DFT results

Within LDA (VWN)+SOC, 1T-TiSe2 (P-3m1) is found to have a density of states within about 0.2 eV of the Fermi level of 0.330 states/eV per atom and a mean Fermi velocity of 4.144 10⁵ m/s.

The (100) surface of CaAgNiP2 (I-4m2) (4.0 Å film) was studied in DFT (PBEsol), where its density of states within about 0.2 eV of the Fermi level equals 0.497 states/eV per atom.

Within DFT (PBEsol), a (010)-oriented film of PdNiSi2 (≈11-Å-thick layer, indices in the ordered crystal's lattice basis) is found to have a density of states within about 0.2 eV of the Fermi level of 0.338 states/eV per atom.

Within DFT (PBEsol), a (100)-oriented film of TiIrSi2 (≈8-Å-thick layer, indices in the ordered crystal's lattice basis) is found to have a density of states within about 0.2 eV of the Fermi level of 0.570 states/eV per atom.

The (110) surface of NiAl4 (I4/m, tetragonal) (t_film = 8.6 Å) was studied in DFT (PBEsol), where its density of states within about 0.2 eV of the Fermi level equals 0.438 states/eV per atom.

WGeSi (I4mm, tetragonal) was studied in DFT (PBE), where its density of states within about 0.2 eV of the Fermi level equals 0.165 states/eV per atom and its mean Fermi velocity equals 4.958 10⁵ m/s.

The (10-10) surface of Na2LiSn (P63/mmc) (13.0 Å film) was studied in DFT (PBE), where its density of states within about 0.2 eV of the Fermi level equals 0.536 states/eV per atom.

Within DFT-LDA, the (001) surface of marcasite-type NiAs2 (t_film = 8.8 Å) is found to have a density of states within about 0.2 eV of the Fermi level of 0.496 states/eV per atom.